We ran r2SCAN+rVV10 on UTlSe3 (C2/m, #12) and found that its average Bader volume per Tl atom is 32.2 Å³, its average Bader volume per U atom is 19.9 Å³ and its average Bader volume per Se atom is 34.4 Å³.
When FeO7S (P-1, #2) is calculated with r2SCAN+rVV10, the average Bader volume per Fe atom is 7.2 Å³, the average Bader volume per S atom is 3.6 Å³ and the average Bader volume per O atom is 15.1 Å³.
When Pt4TaCa2Ge3 (P-4m2, #115) is calculated with r²SCAN, the average Bader volume per Ca atom is 13.2 Å³, the average Bader volume per Ta atom is 15.6 Å³, the average Bader volume per Pt atom is 24.1 Å³ and the average Bader volume per Ge atom is 16.6 Å³.
We ran r²SCAN on TaCaBa2O6 (C2/m, #12) and found that its average Bader volume per Ba atom is 23.4 Å³, its average Bader volume per Ca atom is 10.9 Å³, its average Bader volume per Ta atom is 8.8 Å³ and its average Bader volume per O atom is 14.5 Å³.
We ran r²SCAN on Ba2Ir3PtSn4 (P-4m2) and found that its average Bader volume per Ba atom is 24.7 Å³, its average Bader volume per Ir atom is 26.8 Å³, its average Bader volume per Pt atom is 24.8 Å³ and its average Bader volume per Sn atom is 20.4 Å³.
When Sn3RhY3 (C2/m, #12) is calculated with r²SCAN, the average Bader volume per Y atom is 17.5 Å³, the average Bader volume per Rh atom is 25.6 Å³ and the average Bader volume per Sn atom is 32.4 Å³.
We ran r²SCAN on Cu5Si (Cm, #8) and found that its average Bader volume per Cu atom is 11.3 Å³ and its average Bader volume per Si atom is 12.8 Å³.
We ran r2SCAN+rVV10 on C12H24AgI3S6 (C2/m, #12) and found that its average Bader volume per Ag atom is 20.3 Å³, its average Bader volume per C atom is 8.8 Å³, its average Bader volume per H atom is 6.3 Å³, its average Bader volume per S atom is 22.1 Å³ and its average Bader volume per I atom is 47.8 Å³.
We ran r2SCAN+rVV10 on HfTe (P4/nmm, #129) and found that its average Bader volume per Hf atom is 17.3 Å³ and its average Bader volume per Te atom is 32.2 Å³.
When InAuPtRh (Pmmm, #47) is calculated with r²SCAN, the average Bader volume per Rh atom is 16.0 Å³, the average Bader volume per Pt atom is 18.3 Å³, the average Bader volume per Au atom is 17.6 Å³ and the average Bader volume per In atom is 13.7 Å³.
We ran r2SCAN+rVV10 on Ac2YK3Te6 (C2/m, #12) and found that its average Bader volume per K atom is 22.8 Å³, its average Bader volume per Y atom is 17.1 Å³, its average Bader volume per Ac atom is 27.5 Å³ and its average Bader volume per Te atom is 54.3 Å³.
When Zn8Au5Pt (I-4, #82) is calculated with r²SCAN, the average Bader volume per Pt atom is 21.6 Å³, the average Bader volume per Au atom is 21.6 Å³ and the average Bader volume per Zn atom is 12.2 Å³.
We ran r²SCAN on PtRhLa (P-6m2, #187) and found that its average Bader volume per La atom is 20.8 Å³, its average Bader volume per Rh atom is 21.5 Å³ and its average Bader volume per Pt atom is 24.5 Å³.
We ran r²SCAN on Au4AgCu5 (Pmmm, #47) and found that its average Bader volume per Cu atom is 11.3 Å³, its average Bader volume per Ag atom is 16.1 Å³ and its average Bader volume per Au atom is 18.1 Å³.
We ran r²SCAN on Ca8H2As4O (I4/mmm) and found that its average Bader volume per Ca atom is 14.1 Å³, its average Bader volume per H atom is 9.7 Å³, its average Bader volume per As atom is 43.1 Å³ and its average Bader volume per O atom is 14.9 Å³.
We ran r²SCAN on Pt3Li4O8 (R-3m, #166) and found that its average Bader volume per Li atom is 3.2 Å³, its average Bader volume per Pt atom is 12.6 Å³ and its average Bader volume per O atom is 13.5 Å³.
We ran r2SCAN+rVV10 on SnLa2Se4 (C2/m, #12) and found that its average Bader volume per La atom is 23.0 Å³, its average Bader volume per Sn atom is 24.2 Å³ and its average Bader volume per Se atom is 38.5 Å³.
We ran r²SCAN on GaMnNi2 (I4/mmm, #139) and found that its average Bader volume per Ni atom is 12.5 Å³, its average Bader volume per Mn atom is 10.6 Å³ and its average Bader volume per Ga atom is 12.3 Å³.
When Ga3Ba2Ge (Fmmm, #69) is calculated with r²SCAN, the average Bader volume per Ba atom is 29.4 Å³, the average Bader volume per Ga atom is 26.7 Å³ and the average Bader volume per Ge atom is 30.9 Å³.
When Al2AgZr2 (P4/mbm, #127) is calculated with r²SCAN, the average Bader volume per Zr atom is 17.1 Å³, the average Bader volume per Ag atom is 27.5 Å³ and the average Bader volume per Al atom is 16.8 Å³.
When Hf2Rh2SbAs (Pm) is calculated with r²SCAN, the average Bader volume per Hf atom is 14.4 Å³, the average Bader volume per Rh atom is 20.7 Å³, the average Bader volume per Sb atom is 24.6 Å³ and the average Bader volume per As atom is 22.1 Å³.
We ran r2SCAN+rVV10 on Tl5Se2I (I4/mcm, #140) and found that its average Bader volume per Tl atom is 30.0 Å³, its average Bader volume per Se atom is 31.4 Å³ and its average Bader volume per I atom is 41.2 Å³.
We ran r²SCAN on In2CuNi3Hf2 (P3m1, #156) and found that its average Bader volume per Hf atom is 14.4 Å³, its average Bader volume per Ni atom is 15.4 Å³, its average Bader volume per Cu atom is 15.1 Å³ and its average Bader volume per In atom is 18.3 Å³.
We ran r²SCAN on YFe2Al3 (Cmcm) and found that its average Bader volume per Y atom is 17.1 Å³, its average Bader volume per Fe atom is 22.3 Å³ and its average Bader volume per Al atom is 12.9 Å³.
When K2B12F12 (C2/c, #15) is calculated with r²SCAN, the average Bader volume per K atom is 20.8 Å³, the average Bader volume per B atom is 5.7 Å³ and the average Bader volume per F atom is 17.1 Å³.
We ran r²SCAN on Sn3Zr4Sc2N3 (C2/c, #15) and found that its average Bader volume per Sc atom is 10.6 Å³, its average Bader volume per Zr atom is 14.7 Å³, its average Bader volume per Sn atom is 28.7 Å³ and its average Bader volume per N atom is 13.4 Å³.
When Cs5IF4 (C2/m, #12) is calculated with r2SCAN+rVV10, the average Bader volume per Cs atom is 37.1 Å³, the average Bader volume per I atom is 59.1 Å³ and the average Bader volume per F atom is 18.5 Å³.
We ran r2SCAN+rVV10 on C26H6F10N2 (P-1, #2) and found that its average Bader volume per C atom is 9.6 Å³, its average Bader volume per H atom is 6.6 Å³, its average Bader volume per N atom is 15.1 Å³ and its average Bader volume per F atom is 15.2 Å³.
We ran r²SCAN on NbZrO4 (P21/c, #14) and found that its average Bader volume per Zr atom is 10.2 Å³, its average Bader volume per Nb atom is 10.5 Å³ and its average Bader volume per O atom is 13.5 Å³.
We ran r²SCAN on Ga4CuRhY2 (Amm2, #38) and found that its average Bader volume per Y atom is 15.4 Å³, its average Bader volume per Rh atom is 21.6 Å³, its average Bader volume per Cu atom is 16.7 Å³ and its average Bader volume per Ga atom is 18.4 Å³.
When Ni7V5 (C2/m, #12) is calculated with r²SCAN, the average Bader volume per V atom is 9.9 Å³ and the average Bader volume per Ni atom is 12.5 Å³.
We ran r²SCAN on double perovskite NbLuCa2O6 and found that its average Bader volume per Ca atom is 11.8 Å³, its average Bader volume per Lu atom is 11.5 Å³, its average Bader volume per Nb atom is 8.8 Å³ and its average Bader volume per O atom is 14.0 Å³.